Computed values

Formula & Symmetry & System & Method & Remark & Result \\
\hline
Y2AsSb & P63/mmc & (11-20) surface, 8.3 Å film & PBEsol & - & density of states within about 0.2 eV of the Fermi level 0.146 states/eV per atom \\
cubic PdCuZnAl & F$\bar{4}$3m, #216 & - & PBEsol & - & bulk modulus 152 GPa \\
CaZrNi2Sb2 & R3m & (11-20) surface, 6.5 Å film & r2SCAN & - & electron affinity 3.75 eV \\
Ni3GeSe4 & I-42m & (100) surface, 5.4 Å film & PBEsol+DMFT & - & largest lasting moment of a d shell in the paramagnet 0.294 μB; largest instantaneous moment of a d shell 1.065 μB; mass enhancement of the quasiparticles 1.489 \\
Ba3Sr3Ca8 & P-1 & neutral Sr-on-Ca antisite (next to 4 Ba, 6 Ca and 2 Sr), 28-atom cell & LDA & - & density of states within about 0.4 eV of the Fermi level 1.402 states/eV per atom \\
ReMo3S6Se2 & #25 & neutral vacancy on the S sublattice (next to 2 Mo and 1 Re), 24-atom cell, from the pure elements & MS1 & doubtful: it includes the strain energy of another functional's geometry & formation energy 1.65 eV \\
L21 TiCu$_{2}$Al & - & Ga$_{\mathrm{Ti}}$ center, substitution level 1/8 & LDA & doubtful: it includes the strain energy of another functional's geometry & substitution energy 1.16 eV \\
CdZn3Se2Te2 & Amm2 & - & HSE06 & - & calculated widest gap near the Fermi level 1.569 eV; calculated gap between filled and empty levels 1.569 eV \\